FeO4Zr in P1, triclinic / r2SCAN+U / calculated lowest direct bandgap: 0.43 eV
MnOS3Sr2 in P2, monoclinic / r2SCAN / total magnetic moment per atom: 0.00 μB per atom
W4Tc in R-3m / r2SCAN / ΔEf: 0.04 eV atom⁻¹
NbScSe4 in P2/c, monoclinic / r2SCAN+rVV10 / total magnetic moment per atom: 0.00 μB per atom